r2SCAN gives Ca₄MnO₅ (R3̄m) an average volume per atom of 13.1 A^3/atom.
r2SCAN+rVV10 predicts that Hg₅O₂F₅ (C2/m) has a ρ_calc of 10.51 g/cc, an E_hull (compound itself excluded from the hull) of 49 meV per atom, an atomisation energy per atom of 2.34 eV atom⁻¹ and a N(EF) of 0.09 per eV per atom.
r2SCAN gives ordered Sr₀.₅Ca₀.₅P (P6̄2m) a maximum directional lattice thermal conductivity at 300 K from the Boltzmann transport equation with r2SCAN of 5.53 W/m-K.
Boltzmann equation in r2SCAN+rVV10, with S's mass set to 86.3 predicts that 1T-PtS2 (P-3m1) (temperature: 300, mass of: S, mass: 86.3) has a Tr(κph)/3 at T = 300 K from the phonon Boltzmann equation at the r2SCAN level, with one atomic species assigned a different mass of 59.69 W/m-K, a r2SCAN Boltzmann-transport lattice thermal conductivity κl along the best-conducting direction at 300 K after mass substitution on one element of 87.77 W/m-K, a minimum over directions of the lattice thermal conductivity κl at 300 K from r2SCAN Boltzmann transport with mass substitution on one element of 3.55 W/m-K, a ratio of κph along the most conductive direction to that along the least conductive at 300 K with one element assigned a different mass (Boltzmann transport, r²SCAN meta-GGA) of 24.74, a direction-averaged κL at 300 K without isotope scattering (r2SCAN phonon BTE, modified atomic mass for one element) of 61.22 W/m-K and an average phonon linewidth-to-frequency ratio at 300 K from the r2SCAN Boltzmann transport equation with the mass of one element modified of 0.22 %.
r2SCAN+U predicts that SnVO(PO₄) (P1̄) has a heat of formation of -2.30 eV atom⁻¹.
r2SCAN+rVV10 predicts that the (010) surface of RbCuBr₂ (C2/c) has a surface formation energy of 0.16 J/m2.
r2SCAN, from the optical spectrum gives CrB-type ZrNi an intraband plasma frequency of 3.68 eV.
AMSET (on HSE06's bands) predicts that Ga₆Se₇ (P2₁/m) has a photodiode electron mobility μn of 40.8 cm²/Vs and a μp in the photodiode of 7.8 cm²/Vs.
r2SCAN predicts that the (201̄) surface of monoclinic dysprosium sesquioxide has a surface formation energy of 0.95 J/m2.
HSE06 gives SrBi₄Ti₄O₁₅ (SBTi) (I4/mmm) a calculated lowest direct bandgap of 3.53 eV, a calculated Eg (with SOC) of 2.44 eV, a ρ_calc of 7.62 g/cc and an E_hull (compound itself excluded from the hull) of 54 meV per atom. As measured, SrBi4Ti4O15 (orthorhombic, four-layer bismuth layer structure, Cmc21) has a density of 7.4456 g/cm³ (ceramic, X-ray density, X-ray diffraction).
r2SCANh predicts that Mg₂CrNb₂O₈ (C2/c) has a net magnetization of 0.00 μB per atom.
r2SCAN+rVV10 gives Mg₂CdTeS₂ (Cmc2₁) a G of 17 GPa and a Young's modulus (Y) of 46 GPa.
HSE06 with spin-orbit coupling where it matters, over all directions predicts that Ba2BiInSe5 (Cmc21) has an electron effective mass m* of 0.64 mₑ.
r2SCAN predicts that the (110) surface of alpha-PbO2-type zinc(II) fluoride has a surface formation energy of 0.62 J/m2.
HSE06 predicts that SrW₂O₆ (C2/m) has a heat of formation of -2.38 eV atom⁻¹.
r2SCAN gives TiGeO₄ (Cmmm) a B0 of 241 GPa.
Boltzmann equation in r2SCAN+U predicts that Pr₂CuFeO₆ (P2₁/c) has a relative contribution of phonon coherences to the lattice thermal conductivity at 300 K (BTE, r2SCAN+U) of 9.86 % and a mean fractional linewidth ⟨Γ/ω⟩ at T = 300 K from the r2SCAN+U phonon Boltzmann equation of 2.48 %.
the bands' velocities (r2SCAN, with PBEsol's spin-orbit correction) gives Zr4TlC3 (P63/mmc) a plasma energy ħω_p calculated with r2SCAN, including any SOC shift of 3.10 eV.
linear response in r2SCAN predicts that YThAs₂ (I4₁/amd) has an electron-phonon coupling parameter λel-ph of 0.24.
a photodiode's simulation (drift-diffusion, with HSE06's gap and AMSET on r2SCAN's bands) predicts that Mg3Al14O24 (Cm) has an efficiency-bandwidth product of 0.00 GHz and a photodiode quantum efficiency (QE) at 193 nm of 0.00 %.
r2SCAN predicts that the (101̄1) surface of Pb₄Hf₃TeO₁₃ (R3m) (remark: may be polar) has a surface formation energy of 1.02 J/m2.
r2SCAN predicts that ordered Mg₀.₇₅Zn₀.₂₅S (P4̄3m) has an electronic part of the relative permittivity (εel) of 4.13, a frequency of the lowest-lying optic mode at the zone centre of 110 cm^-1, a max. Gamma-point phonon frequency (incl. LO/TO splitting) of 425 cm^-1 and an average frequency of the IR-active modes of 312 cm^-1.
r2SCAN predicts that Ga₂SiO₅ (I4₁/amd) has a maximum directional lattice thermal conductivity at 300 K from the Boltzmann transport equation with r2SCAN of 13.43 W/m-K.
r2SCAN predicts that La₂Pd₆Zn (P3̄m1) has a B0 of 115 GPa.